DFT results

With r2SCAN+rVV10, we obtain for barium zirconate (100)/KHgF3(100) a work of separation of 1.73 J/m², a shortest distance across of 2.05 Å and an interface dipole of -0.255 eV.
Calculations on neodymium oxybromide (001)/antimony trisulfide (100) with r2SCAN+rVV10 yield a work of separation of 0.173 J/m², a shortest distance across of 3.38 Å and an interface dipole of -0.0567 eV.
With r2SCAN+rVV10, we obtain for magnesium orthogermanate (110)/NaErS2(10-14) a work of separation of 1.28 J/m², a shortest distance across of 2.01 Å and an interface dipole of -0.649 eV.
Calculations on Pm-3m PrCd(110) on P3121 BeF2(10-11) with r2SCAN+rVV10 (remark: this method failed a lab check: work of separation) yield a work of separation of 0.784 J/m².
Calculations on magnesium(0001)/tungsten mononitride (0001), coincidence cell 2 with r2SCAN+rVV10 yield a work of separation of 4.09 J/m², a shortest distance across of 2.01 Å and a contact potential of -3.25 eV.
With r2SCAN+rVV10, we obtain for holmium arsenide (100)/zinc germanium arsenide (100) (remark: this method failed a lab check: work of separation) a work of separation of 1.13 J/m².
Calculations on Fm-3m VN(100) on Fddd TiSi2(111) with r2SCAN+rVV10 yield a work of separation of 1.25 J/m², a shortest distance across of 1.78 Å and a contact potential of -0.884 eV.
With r2SCAN+rVV10, we obtain for Fm-3m Mg2Ge(110) on P213 RuSi(110) a work of separation of 2.54 J/m², a shortest distance across of 2.51 Å and an interface dipole of -1.55 eV.
Calculations on Nb3S4(10-10)/OsAl2(001) with r2SCAN+rVV10 (remark: this method failed a lab check: work of separation) yield a work of separation of 2.02 J/m².
With r2SCAN+rVV10, we obtain for cuprous oxide (110)/strontium fluoride (110) a work of separation of 1.01 J/m², a shortest distance across of 1.89 Å and an interface dipole of 1.98 eV.
Calculations on Fm-3m ScAs(100) on Cmcm NbB(010) with r2SCAN+rVV10 yield a work of separation of 2.77 J/m², a shortest distance across of 2.56 Å and a contact potential of 0.231 eV.
Calculations on molybdenum trioxide (100)/aluminum antimonide (110) with r2SCAN+rVV10 yield a work of separation of 1.02 J/m², a shortest distance across of 1.72 Å and an interface dipole of 2.37 eV.
With r2SCAN+rVV10, we obtain for cobalt(II) fluoride (100)/lithium hydroxide (001) a work of separation of 0.170 J/m², a shortest distance across of 1.90 Å and an interface dipole of 0.345 eV.
With r2SCAN+rVV10, we obtain for Fm-3m Ag(110) on I-42d CuGaSe2(110) (remark: this method failed a lab check: work of separation) a work of separation of 0.954 J/m².
With r2SCAN+rVV10, we obtain for P63/mmc MoSe2(0001) on P-4m2 AlGaAs2(112) [zincblende (110)] a work of separation of 0.260 J/m², a shortest distance across of 3.52 Å and an interface dipole of 0.0159 eV.
Calculations on P-4m2 CdZnTe2(100) [zincblende (110)] on F-43m GaP(110) with r2SCAN+rVV10 yield a work of separation of 0.526 J/m², a shortest distance across of 2.49 Å and an interface dipole of -0.303 eV.
With r2SCAN+rVV10, we obtain for Fm-3m Pt(100) on Pm-3m BaSnO3(100) (remark: this method failed a lab check: work of separation) a work of separation of 2.00 J/m².
With r2SCAN+rVV10, we obtain for Ccce AuSn4(110) on F-43m BeTe(110) (remark: this method failed a lab check: work of separation) a work of separation of 0.437 J/m².
With r2SCAN+rVV10, we obtain for boron subphosphide (10-11)/magnesium hydride (100) a work of separation of 3.73 J/m², a shortest distance across of 1.20 Å and an interface dipole of 2.00 eV.
Calculations on bismuth dioxide (100)/InGaN2(010) [wurtzite (10-10)] with r2SCAN+rVV10 yield a work of separation of 1.06 J/m², a shortest distance across of 2.18 Å and an interface dipole of -0.939 eV.
With r2SCAN+rVV10, we obtain for I-42d CuBSe2(101) on Pnma GeS(001) a work of separation of 0.530 J/m², a shortest distance across of 2.23 Å and an interface dipole of 0.0313 eV.
With r2SCAN+rVV10, we obtain for ruthenium(0001) on lithium gallate (010) (remark: this method failed a lab check: a work of adhesion's change between two substrates) a work of separation of 1.73 J/m², a work of adhesion (at most twice the metal's surface energy) of 1.73 J/m² and a contact angle of 118 degrees.
Calculations on LaZn(111)/rhodium(111) with r2SCAN+rVV10 yield a work of separation of 3.89 J/m², a shortest distance across of 2.50 Å and a contact potential of -1.84 eV.
Calculations on P42/mnm MgF2(100) on P21/c La2SiO5(010) with r2SCAN+rVV10 yield a work of separation of 0.680 J/m², a shortest distance across of 1.93 Å and an interface dipole of 0.924 eV.
Calculations on molybdenum phosphide (10-11)/magnesium stannide (111) with r2SCAN+rVV10 (remark: this method failed a lab check: work of separation) yield a work of separation of 2.08 J/m².
With r2SCAN+rVV10, we obtain for lithium cobalt oxide (0001)/copper gallium diselenide (103) a work of separation of 0.424 J/m², a shortest distance across of 2.55 Å and an interface dipole of -2.77 eV.
Calculations on Sr3BiN(110)/potassium chloride (100) with r2SCAN+rVV10 yield a work of separation of 0.384 J/m², a shortest distance across of 2.86 Å and an interface dipole of 0.349 eV.
With r2SCAN+rVV10, we obtain for Pd3Te2(110)/AgCd2GaS4(010) (remark: this method failed a lab check: work of separation) a work of separation of 0.976 J/m².
With r2SCAN+rVV10, we obtain for Zr2InN(0001)/CuMnAs(100) a work of separation of 3.41 J/m², a shortest distance across of 2.64 Å and a contact potential of 0.283 eV.
With r2SCAN+rVV10, we obtain for F-43m GaSb(110) on I-42m Cu2CdSnTe4(001), fit 2 a work of separation of 0.321 J/m², a shortest distance across of 2.61 Å and an interface dipole of -0.508 eV.
With r2SCAN+rVV10, we obtain for trigonal silicon nitride (10-10)/Ba3P14(010), coincidence cell 3 a work of separation of 1.35 J/m², a shortest distance across of 1.75 Å and an interface dipole of -1.33 eV.
Calculations on tricalcium tungstate (10-1)/cubic cadmium sulfide (110) with r2SCAN+rVV10 yield a work of separation of 1.11 J/m², a shortest distance across of 2.15 Å and an interface dipole of -0.915 eV.